Computed values

| formula | space group | case | functional | remark | result |
|---|---|---|---|---|---|
| SiF2CH3* → CH3* + SiF2* on Si-terminated PtSi(011) (lattice parameters b < a < c) | - | - | rev-vdW-DF2 | - | stretched C-Si bond length in the TS geometry (bond breaking) 2.07 angstrom; absolute value of the transition-state imaginary frequency, frozen slab 177 cm^-1; net QTAIM charge on the adsorbate in the transition state 0.10 e; zero-point energy contribution to the forward activation barrier -0.04 eV |
| Si | - | H-Ag pair (H(i)–Ag(Si)), charge -1, spin 1/2, about Cs symmetry, nucleus: Ag with 1 H at 1.76 Å and 4 Si at 2.36 to 2.79 Å, part of the defect, 2.45 Å from the atom with the most spin | PBEsol on HSE06 geometries | not fully relaxed | Voronoi spin population of the atom 0.134 electrons |
| gaseous Ru(dmpd)2 | - | name: bis(2,4-dimethylpentadienyl)ruthenium | B2GP-PLYP-D3(BJ)//ωB97X-D3(BJ) | not checked against measurements; the ion is at best metastable | adiabatic electron affinity including structural rearrangement of the anion -0.38 eV; VDE of the rearranged anion 1.26 eV |
| amorphous SiO2 with 4.1 OH per 100 Å² of surface | - | reaction O-H* + SiMe2Cl2 → O-SiMe2Cl* + HCl (SiMe2Cl2 = dichlorodimethylsilane), 1.45 nm² supercell, gas pressure 10 Pa | transition-state theory on rev-vdW-DF2//r2SCAN+rVV10 | this method missed its lab check on sticking probabilities; one patch of a glass that a learned potential made; the adsorbed and transition states count from slightly different forms of the surface; the reference surface relaxed to a lower form; the slab has a lower form | log10 of the net rate per site in s⁻¹ at 150 °C, for this reaction in the absence of competing ones -5.3; log10 of the net rate per site in s⁻¹ at 250 °C, for this reaction in the absence of competing ones -4.5; log10 of the net rate per site in s⁻¹ at 350 °C, for this reaction in the absence of competing ones -3.9; log10 of the net rate per site in s⁻¹ at 450 °C, for this reaction in the absence of competing ones -3.5 |
| Nb + S dissociation channel of the isolated NbS molecule | - | - | B2GP-PLYP-D3(BJ)//ωB97X-D3(BJ) | not checked against measurements | bond dissociation energy (BDE) at 0 K 5.57 eV |
| gas-phase ion-pair formation e⁻ + Cu(nacnac)(PH3) → Cu(PH3)⁻ (as loosely held pieces) + nacnac⁺ (rearranged) + e⁻ | - | nacnac: N,N'-dimethyl-2,4-pentanediiminato | r2SCAN-D4//ωB97X-D3(BJ) | not checked against measurements | 0 K thermochemical threshold energy 8.12 eV |
| the reaction SiFN(CH3)2* → N(CH3)2* + SiF* on Si-terminated NiSi2(111) | - | - | harmonic transition-state theory on r2SCAN+rVV10//rev-vdW-DF2 | the same calculation in rev-vdW-DF2 missed its lab check on barriers | log10 of the forward rate constant in s⁻¹ at 200 °C 7.3; log10 of the forward rate constant in s⁻¹ at 300 °C 8.5; log10 of the forward rate constant in s⁻¹ at 400 °C 9.3; log₁₀(k_−1/s⁻¹), reverse step, per site with θ = 1 for each reacting adsorbate, T = 300 °C 10.6 |
| gas-phase DEA reaction RhS2 + e⁻ → RhS + S⁻ | - | - | CCSD(T)//ωB97X-D3(BJ) | not checked against measurements; some of this molecule's thresholds have a large triples correction; a ground state's spin is unsure; a species has a lower, rearranged form | 0 K thermochemical threshold energy 1.23 eV |
| rutile SnO2 | P42/mnm | Mg on Sn's site | G₀W₀@r2SCAN + r2SCAN relaxation energies | the host's gap may be too narrow; the carriers probably lie mostly on the host's atoms; not converged with the cell's size; not checked against measurements | ε(-/2-) − E_v 1.14 eV |
| gaseous Zr(vinyl)(OMe)2 | - | name: dimethoxo(vinyl)zirconium | ωB97M-V//ωB97X-D3(BJ) | not checked against measurements | adiabatic ionisation potential (AIP) 5.73 eV |
| α-GeTe | R3m | W on Ge's site, in the growth that favours it most, with chemical potentials relative to the elements of -0.17 eV for W and 0 eV for Ge | r2SCAN+rVV10 with HSE06 band edges | the defect may not keep this charge in a larger cell; not checked against measurements | ΔE_f(q = +3) with the Fermi energy at the VBM 2.65 eV; ΔE_f(q = +2) with the Fermi energy at the VBM 2.29 eV |
| ferroelectric orthorhombic HfO2 | - | H-Si pair (H(i)–Si(Hf)), charge +1, C1 symmetry, local vibrational mode: the 2nd highest of 2, a bend or wag of H across its bond to O | PBEsol at r2SCAN's lattice | - | harmonic frequency ω 1208 cm^-1 |
| α-Al2O3 | R-3c | S on O's site | HSE | a further charge may be stable | highest thermodynamically stable charge state 4 e; lowest thermodynamically stable charge state 0.00 e |
| reaction AlH2(Me-amd)* → AlH(Me-amd)* + H* on Al-terminated θ-CuAl2(001) | - | Me-amd: N,N'-dimethylacetamidinate | optB88-vdW//rev-vdW-DF2 | this method puts whole depositions too far uphill | reaction energy at infinite separation of the adsorbed species 0.16 eV |
| bare W(110) | - | reaction [S]* + Hf(NMe2)4 → NMe2* + [S]Hf(NMe2)3* (Hf(NMe2)4 = tetrakis(dimethylamido)hafnium) at a full inhibitor layer of benzenethiol (bound by PhSH → C6H5* + S* + ½ H2; 2.0 per nm²), 1.48 nm² cell | rev-vdW-DF2//r2SCAN+rVV10 | not checked against measurements; an unconfirmed saddle | E_TS relative to the separated reactants 0.95 eV; activation energy from the adsorbed state 1.81 eV |
| Cl-passivated Si(001)-(2×1) | - | reaction SiH2(g) + Cl* → SiH2Cl* (insertion in a surface bond) at a surface Ge atom next to Si, 2.36 nm² surface cell | rev-vdW-DF2//r2SCAN+rVV10 | not checked against measurements; a higher saddle may lie on the way; a lower path may exist; a structure isn't fully relaxed | E_TS relative to separated reactants -0.75 eV |
| H-doped (20-21)[1-210] symmetric tilt grain boundary in hcp Ru | - | with 1.39 solute atoms per square nanometre | GGA-PBEsol | the same calculation in r2SCAN missed its lab check | strongest-binding-site segregation energy, relative to the most stable site in bulk Ru (negative if bound) -0.27 eV |
| the gas-phase reaction MgCp2 + HF → MgCpF + CpH | - | - | CCSD(T)//PBE0-D3(BJ) | not checked against measurements; the reactants first form a complex; the barrier from the reactants' complex may be much higher | Δ‡H (one step, 298 K, from separated reactants) -16.2 kJ mol⁻¹ |
| wurtzite-type GaN with zinc substituted on 16.7% and titanium on 16.7% of the cation sites | - | σ = 0, Ga32Zn8Ti8N48 SQS (one configuration), lowest path found for P reversal of 48 f.u., no constraint on the path | r²SCAN | not checked against measurements | energy barrier for polarization reversal 99.6 meV per formula unit |
| In-Ga-Zn oxide (amorphous, 1:2:1 metal atomic ratio) | - | Zn atom (neighbours O at 1.91, 1.92 and 2.09 Å; nearest metal Zn at 2.92 Å; 1.76 Å from the defect) at an O vacancy (charge +1; the missing O was bonded to 1 Ga and 3 Zn; nearest metals Zn at 1.8 Å, Zn at 1.8 Å, Zn at 2.1 Å, Ga at 2.7 Å and In at 3.5 Å) | r²SCAN | a learned potential made the glass; it may ionize in a larger cell; this form is never the stable one in HSE06 | N_s↑ − N_s↓ in the atom's PAW sphere 0.046 electrons; p-orbital spin population in the atom's PAW sphere 0.042 electrons; d-orbital spin population in the atom's PAW sphere 0.004 electrons |
| Os2Al3 | I4/mmm | 0.2 at.% excess Al | RPBE + transition-state theory with r2SCAN vibrations | the same calculation in r2SCAN missed its lab check on diffusion in compounds; uses lower magnetic states in which it wasn't relaxed; a lower path may exist | Arrhenius activation energy of the basal-plane mass-transport diffusion coefficient of Os (not the tracer coefficient) at 300 °C 2.63 eV; log10 of the mass-transport (not tracer) diffusion coefficient of Os in cm²/s at 100 °C in the basal plane -41.3; log10 of the mass-transport (not tracer) diffusion coefficient of Os in cm²/s at 300 °C in the basal plane -29.0; log10 of the mass-transport (not tracer) diffusion coefficient of Os in cm²/s at 400 °C in the basal plane -25.5 |
| reaction Ir(MeCp)(cod)* → Ir(cod)* + (MeCp)* on Ir(111) | - | cod: 1,5-cyclooctadiene | harmonic transition-state theory on rev-vdW-DF2 | this method missed its lab check on barriers; the saddle is mainly another motion than the bond's breaking | log10 of the forward rate constant in s⁻¹ at 200 °C 3.9; log10 of the forward rate constant in s⁻¹ at 300 °C 5.6; log10 of the forward rate constant in s⁻¹ at 400 °C 6.8; log₁₀(k_−1/s⁻¹), reverse step, per site with θ = 1 for each reacting adsorbate, T = 300 °C -18.3; log10 of the reactive uptake coefficient per gas-surface collision at T = 300 °C -1.0 |
| GaN(10-10) with Ga-NH2 and N-H surface groups, one on each top Ga and N atom | - | reaction N-H* + GaMe3 → N-GaMe2* + CH4 (first ligand exchange), 0.99 nm² surface cell | rev-vdW-DF2//r2SCAN+rVV10 | r2SCAN+rVV10 missed its lab check on barriers; a higher saddle may lie on the way | activation barrier relative to the adsorbed state 1.36 eV; E_TS relative to separated reactants 0.44 eV; barrier for the back reaction of the adsorbed products 1.76 eV; maximum uphill energy along the full pathway through desorption, from any state to any later one 1.36 eV |
| Si0.5Ge0.5(100)-(2×1), with one H on each dimer atom versus amorphous SiO2 with 4.1 OH per nm² | - | initial uptake of Ge2H6 with no inhibitor, precursor pressure at the surface 10 Pa | transition-state theory on rev-vdW-DF2//r2SCAN+rVV10 (no better than guessing on published processes) | this method missed its lab check on sticking probabilities; first steps on ideal surfaces, not a film's selectivity; one patch of a glass that a learned potential made; the slab has a lower form; this approach missed its lab check on selectivity | log10 of the uptake rate on H-terminated SiGe over that on SiO2 (400 °C) -1.6; log10 of the uptake rate on H-terminated SiGe over that on SiO2 (500 °C) -1.3; log10 of the uptake rate on H-terminated SiGe over that on SiO2 (600 °C) -1.0 |